[HISS] Cu_In near the a-HfO2/a-In3GaZn2O8 interface, distance to interface 2 = 0.6 Å, in a-In3GaZn2O8, O coordination number 6 (remark: one site in one model; includes a wider rearrangement of the stack; involves a charge at which the stack's own anions bond to each other; a broken-symmetry spin state): E_t − E_v (+2/+1), a-In3GaZn2O8 = 1.51 eV